DFT results

harmonic transition-state theory on optB88-vdW//rev-vdW-DF2 predicts that CH₃CH₂C_ads → CH₃CHC_ads + H_ads on aluminum-terminated Al₃Ta(110) (remark: the same calculation in rev-vdW-DF2 missed its lab check on barriers) has a log10 of the forward rate constant in s⁻¹ (200 °C) of 2.0, a log10 of the forward rate constant in s⁻¹ (300 °C) of 3.9, a log10 of the forward rate constant in s⁻¹ (400 °C) of 5.2 and a log10 of the backward rate constant in s⁻¹ (300 °C, per site at unit coverages) of 6.7.

rev-vdW-DF2//r2SCAN+rVV10 gives NH₃* on diamond(100)-2×1 with singly H-terminated dimer atoms (associative (non-dissociative) adsorption at 0.99 nm⁻²) (remark: not checked against measurements) an adsorption energy (negative if bound) of -0.12 eV.